r2SCAN meta-GGA predicts that MgCu2SiS2Te2 (No. 5) has an average volume per atom of 22.8 Å3/atom.
vdW-DF-C09 gives GaAlSb2 (No. 12) a ΔE_f of -0.02 eV per atom.
mBEEF gives Ir3Mg (No. 65) an average volume per atom of 13.9 Å3/atom.
r2SCAN meta-GGA predicts that SrBr3 (No. 2) has a theoretical E_g^dir of 2.122 eV.